Calculated properties

Sb2SeTe2, atomically thin sheet, +0.75% uniaxial strain along the shortest lattice vector / PBEsol / average electron effective mass: 0.10 m₀